DFT results

Crystal, Case, Functional, Remark, Binding energy (positive if bound) relative to interstitial H 5.8 Å into the amorphous HfO2 (Fermi level at the VBM of amorphous HfO2) [eV], Binding energy (positive if bound) relative to interstitial H 5.8 Å into the amorphous HfO2 (Fermi level at mid-gap of amorphous HfO2) [eV]
V_O–H complex near the a-HfO2/a-Al2O3 interface, 5.5 Å into the amorphous HfO2 from interface 1, DFT-r2SCAN, one site in one model; a lower structure may be missing; the passivant doesn't stay bonded at the defect; includes a wider rearrangement of the stack; an unsure charge correction; not checked against measurements, -0.14, -0.14